Simulation summary

r²SCAN gives GaPt3 (#140) a D(E) averaged from about 0.4 eV below to about 0.4 eV above E_F of 0.511 states/eV per atom. DFT-LDA gives a neutral Cu-on-Zn antisite (site 1 of 3) in Zn4Cu3La2Mg (#115) (40-atom cell, μ_i = μ_i(pure element)) (remark: doubtful: it includes the strain energy of another functional's geometry) an energy of formation of 0.4 eV. r2SCAN+D3(BJ) predicts that a 2D slab of Ta2S (#129) (2-layer) has an average nearest-neighbor distance of 2.590 Å, a thickness between the outermost atoms of 16.16 Å and an average spacing between neighboring layers of 9.199 Å. r2SCAN+rVV10 gives a sheet of 1T-TiTe2 (P-3m1) (1 layer) a D(E) averaged from about 0.2 eV below to about 0.2 eV above E_F of 0.421 states/eV per atom. HSE gives Mn substituting for Ir in IrCoCu2Al6 (P3m1) (1 in 4) an energy of substitution of 4.9 eV. GGA-PBEsol gives Ga substituting for Au in TaRuAu (I4mm) (1 in 9) an energy of substitution of -0.7 eV. r²SCAN predicts that Bi2NiZr4(1 0 1) surface (#140) (d_slab = 11.5 Å) has a surface energy σ of 1.4 J/m². HSE predicts that a (110)-oriented film of CdSiSb2 (with a thickness of about 9 Å, orientation given in the ordered crystal's own axes) has an electron affinity (EA) of 4.3 eV.